First-principles data

* 4H-SiC, vanadium incorporated on the Si sublattice, 4H polytype, charge 0, spin 1/2, on the quasi-cubic site of Si, about Cs symmetry, nucleus: Si with 4 C at 1.87 to 1.90 Å, 3.07 Å from the atom with the most spin, mean of 2 alike: r2SCAN on HSE06 geometries (remark: the isotropic part lacks core polarization) isotropic ²⁹Si hyperfine coupling a -32.2 MHz, axial ²⁹Si hyperfine coupling b (A∥ = a + 2b) -1.65 MHz